- amorphous InGaZnO_x (In/Ga/Zn molar ratio 2/3/1), O atom (bonded to 2 Ga and 1 Zn; 3.13 Å from the defect) at interstitial H (charge -1; as a hydroxyl; nearest metals Ga at 2.4 Å, Zn at 2.6 Å, In at 2.8 Å, Ga at 3.0 Å and Ga at 3.1 Å): LAK on r2SCAN geometries (remark: such values missed their lab check; a learned potential made the glass; metals trap two of the electrons, and in HSE06 such forms are almost never as stable as charge +1; includes a lasting rearrangement of the glass) quadrupole coupling C_Q of ¹⁷O 4.58 MHz
- (110) face of GaP with no preadsorbed species, etch step *GaCl + Cl2(g) → *GaCl-Cl + Cl (on 1 P), where Cl is shared with Ga (Cl2 splitting its Cl-Cl bond; once the site has reacted with 1 Cl2), simulation box with 1.25 nm² in-plane area: RPBE//r2SCAN+rVV10 (remark: not checked against measurements; a barrierless path may exist; a higher saddle may lie on the way; a lower path may exist; the molecule first splits at other atoms; the saddle covers only a later part of the step) activation barrier (from the start of the path) 0.94 eV, transition-state energy (relative to the separated reactants) -1.09 eV